Computed values

## PtSSe, 2D sheet, two layers, turned 180°, Se over S
PBE+D3(BJ) results
interlayer binding energy E_b of the two sheets: 0.273 J/m²

## Sb2SSeTe, 2D sheet, two layers, turned 180°, Te over Sb
PBE+D3(BJ) results
interlayer binding energy E_b of the two sheets: 0.383 J/m²

## GaSe, 2D sheet, two layers, parallel, Se over Se
PBE+D3(BJ) results
interlayer binding energy E_b of the two sheets: 0.195 J/m²

## PtS2, 2D sheet, two layers, parallel, S over S
PET-MAD-S 1.6+D3(BJ) (machine-learned potential) results
interlayer binding energy E_b of the two sheets: 0.224 J/m²

## BiAsSe2Te, sheet, two layers, parallel, Te over Bi
LDA results
interlayer binding energy E_b of the two sheets: 0.233 J/m²

## InS, 2D sheet, two layers, parallel, S over S
PBE+D3(BJ) results
interlayer binding energy E_b of the two sheets: 0.179 J/m²

## GeSSe, sheet, two layers, turned 180°, S over S
PET-OMat-S+D3(BJ) (machine-learned potential) results
interlayer binding energy E_b of the two sheets: 0.322 J/m²

## MoSTe, 2D sheet, two layers, parallel, Te over S
CHGNet 0.3.0+D3(BJ) (machine-learned potential) results
interlayer binding energy E_b of the two sheets: 0.524 J/m²

## InTe, 2D sheet, two layers, turned 180°, Te over a hollow
optB86b-vdW results
remark: doubtful: it includes the strain energy of another functional's geometry
interlayer binding energy E_b of the two sheets: 0.290 J/m²

## WS2, sheet, two layers, turned 180°, S over W
PET-OMAD-S+D3(BJ) (machine-learned potential) results
interlayer binding energy E_b of the two sheets: 0.879 J/m²

## ZnSnSe2, 2D sheet, two layers, turned 180°, Se over Se
LDA results
interlayer binding energy E_b of the two sheets: 0.143 J/m²

## SnS2, sheet, two layers, turned 180°, S over Sn
PBE+D3(BJ) results
interlayer binding energy E_b of the two sheets: 0.298 J/m²

## MoSSe, 2D sheet, two layers, parallel, Se over a hollow
PET-OMAD-S+D3(BJ) (machine-learned potential) results
interlayer binding energy E_b of the two sheets: 0.873 J/m²

## Si, 2D sheet, two layers, parallel, Si over a hollow
LDA results
interlayer binding energy E_b of the two sheets: 1.042 J/m²

## HgPbTe2, 2D sheet, two layers, parallel, Te over Te
MACE-MPA-0+D3(BJ) (machine-learned potential) results
interlayer binding energy E_b of the two sheets: 0.187 J/m²

## SbBiSeTe2, 2D sheet, two layers, turned 180°, Te over Se
PBE+D3(BJ) results
interlayer binding energy E_b of the two sheets: 0.415 J/m²

## SnTe2, 2D sheet, two layers, turned 180°, Te over Te
RPBE+D3 results
interlayer binding energy E_b of the two sheets: 0.161 J/m²

## GaInSSe, 2D sheet, two layers, turned 180°, Se over a hollow
PBE+D3(BJ) results
interlayer binding energy E_b of the two sheets: 0.296 J/m²

## BiSbSe2Te, sheet, two layers, turned 180°, Se over Te
PET-OMat-S+D3(BJ) (machine-learned potential) results
interlayer binding energy E_b of the two sheets: 0.350 J/m²

## BiSnSbS4, 2D sheet, two layers, turned 180°, S over S
LDA results
interlayer binding energy E_b of the two sheets: 0.112 J/m²

## SnSSe, 2D sheet, two layers, turned 180°, Se over S
PET-OMat-S+D3(BJ) (machine-learned potential) results
interlayer binding energy E_b of the two sheets: 0.197 J/m²

## MoTe2, 2D sheet, two layers, turned 180°, Te over Mo
rev-vdW-DF2 results
interlayer binding energy E_b of the two sheets: 0.359 J/m²

## InSe, sheet, two layers, turned 180°, Se over Se
PBE+D3(BJ) results
interlayer binding energy E_b of the two sheets: 0.189 J/m²

## BiSbSe3, 2D sheet, two layers, turned 180°, Se over Bi
PBE+D3(BJ) results
interlayer binding energy E_b of the two sheets: 0.381 J/m²